DFT results

HSE06 gives the (110) surface of RbPS3 in Immm (16.1 Å film) a calculated band gap of 3.04 eV.